TiCoBi in F-43m was studied in r²SCAN+rVV10, where its volumetric mass density equals 9.88 g/cm³, its energy relative to competing phases equals -17 meV per atom and its E_coh equals 4.44 eV per atom. Rb2MnBr4 in I4/mmm was studied in r²SCAN+rVV10, where its volumetric mass density equals 3.85 g/cm³, its energy relative to competing phases equals 6 meV per atom and its E_coh equals 3.26 eV per atom. Within r²SCAN+rVV10, monoclinic K3HS in #11 is found to have a volumetric mass density of 1.72 g/cm³, an energy relative to competing phases of 53 meV per atom and an E_coh of 2.47 eV per atom. Within r²SCAN+U, tetragonal BeMnSiO4 in #82 is found to have a volumetric mass density of 3.39 g/cm³. tetragonal La3Ce4Th4 in #139 was studied in DFT-r2SCAN, where its volumetric mass density equals 9.06 g/cm³, its energy relative to competing phases equals 50 meV per atom, its E_coh equals 4.63 eV per atom and its density of states at the Fermi level equals 1.77 per eV per atom. triclinic Fe5Nb2O12 in #1 was studied in r²SCAN+U, where its volumetric mass density equals 5.14 g/cm³. Within DFT-PBE, orthorhombic InTaO4 in #63 is found to have a volumetric mass density of 6.45 g/cm³, an energy relative to competing phases of 130 meV per atom and an E_coh of 6.03 eV per atom. Ti3W2O11Cl2 in P-1 was studied in r²SCAN+rVV10, where its volumetric mass density equals 4.89 g/cm³, its energy relative to competing phases equals 38 meV per atom and its E_coh equals 6.31 eV per atom. tetragonal La2MgAl2 in #127 (spin-paired calculation) was studied in DFT-r2SCAN, where its volumetric mass density equals 4.18 g/cm³, its E_coh equals 3.67 eV per atom and its density of states at the Fermi level equals 1.108 per eV per atom. monoclinic RhTa2S6 in #12 was studied in rev-vdW-DF2, where its volumetric mass density equals 6.36 g/cm³, its energy relative to competing phases equals 51 meV per atom and its density of states at the Fermi level equals 0.28 per eV per atom. Within DFT-r2SCAN, BaHf6S8 in P-6 is found to have a volumetric mass density of 8.16 g/cm³, an energy relative to competing phases of 149 meV per atom, an E_coh of 5.95 eV per atom and a density of states at the Fermi level of 0.51 per eV per atom. Within r²SCAN+U, rhombohedral LiLa2FeO6 in #148 is found to have a volumetric mass density of 6.43 g/cm³ and an energy relative to competing phases of -29 meV per atom. Within DFT-PBE, LiTi4Sn3 in P-6c2 is found to have a volumetric mass density of 6.10 g/cm³, an energy relative to competing phases of 59 meV per atom, an E_coh of 4.34 eV per atom and a density of states at the Fermi level of 1.05 per eV per atom. Within DFT-r2SCAN, hexagonal Ti5CSb3 in #193 is found to have a volumetric mass density of 6.76 g/cm³, an E_coh of 4.96 eV per atom and a density of states at the Fermi level of 0.84 per eV per atom. rhombohedral Ca2YTaO6 in #146 was studied in DFT-r2SCAN, where its volumetric mass density equals 5.42 g/cm³, its energy relative to competing phases equals 17 meV per atom and its E_coh equals 6.79 eV per atom. Within DFT-r2SCAN, orthorhombic NaAuCd in #62 is found to have a volumetric mass density of 8.06 g/cm³, an energy relative to competing phases of -31 meV per atom, an E_coh of 2.17 eV per atom and a density of states at the Fermi level of 0.30 per eV per atom.